First-principles data

RhIrTi₂ in Cmcm, #63 was studied in GGA-PBEsol, where its DOS within ~0.2 eV of E_F equals 0.553 states/eV per atom. Within r²SCAN, a film with its surfaces parallel to the (10-11) planes of BiFr₂F₆ (approximately 8 Å thick, indexed in the unit cell of the ordered structure) is found to have a DOS within ~0.2 eV of E_F of 0.571 states/eV per atom. Within r2SCAN+rVV10, Ir₂Fe in C2/m, #12 (remark: not the ground state) is found to have a DOS within ~0.2 eV of E_F of 0.905 states/eV per atom, a spin polarization near E_F of 7.68 % and a highest spin moment of any atom of 3.173 μB. Within LDA, the (110) surface of Cu8Al in I4/mmm (10.8 Å film) (remark: doubtful) is found to have a DOS within ~0.2 eV of E_F of 0.390 states/eV per atom. The (0001) surface of Nb₃N₂ in R-3c, #167 (10.3 Å thick film) was studied in LDA (VWN), where its DOS within ~0.2 eV of E_F equals 0.666 states/eV per atom. The (010) surface of Al₂Ca₃Si₂ in Immm, #71 (6.7 Å thick film) was studied in GGA-PBEsol, where its DOS within ~0.2 eV of E_F equals 0.557 states/eV per atom. Within optB88-vdW, the (110) surface of C54 titanium disilicide in Fddd, #70 (6.2 Å thick film) is found to have a DOS within ~0.2 eV of E_F of 0.483 states/eV per atom. Within WC, the (10-10) surface of CoTi₅ in P6₃/mmc, #194 (9.4 Å thick film) is found to have a DOS within ~0.2 eV of E_F of 1.180 states/eV per atom.